First-principles data

Task: estimate the r²SCAN result for As4GeS8 (F-43m) (P = 1.5 GPa).
Answer: 50th-percentile optical transition energy 3.850 eV

Task: estimate the GGA-PBEsol result for ScWMo4 (C2/m) (uniaxial [001] strain of -1%).
Answer: D(E) averaged from about 0.2 eV below to about 0.2 eV above E_F 0.632 states/eV per atom, strain-induced change in total energy 1.706 meV atom⁻¹ and applied uniaxial stress (σ > 0 for tension) -3.343 GPa

Task: estimate the r²SCAN result for AuCu2Li (I-4m2) (ε_biax = +1.6% in the (110) plane).
Answer: unit-cell parameter a 3.761 Å, unit cell dimension c 7.591 Å, calculated density 10.24 g/cm^3, average nearest-neighbor distance 2.623 Å, minimum distance from Au to its nearest neighbors 2.623 Å and maximum first-shell bond length around gold 2.695 Å

Q: What does revTPSS give for BSc3N4 (Imm2)?
A: The enthalpy of formation is -1.2 eV atom⁻¹.